[r²SCAN] tetragonal Ag₂Cu₃ intermetallic in P4/nmm: density of states within about 0.2 eV of the Fermi level = 0.300 states/eV per atom
[GGA-PBEsol] rhombohedral Y₄SeS₂ in R3̄m: density of states within about 0.4 eV of the Fermi level = 0.573 states/eV per atom
[r²SCAN] trigonal ZrNiAuAl intermetallic in P3̄m1, (101̄0) surface, slab thickness = 11.0 Å: mean distance to the nearest neighbour = 2.537 Å, distance between the film's outermost nuclei = 9.838 Å, shortest distance between two atoms = 2.445 Å
[r²SCAN] Mn5Co in Cmmm (remark: doubtful: it includes the strain energy of another functional's geometry): formation energy = 0.3 eV per atom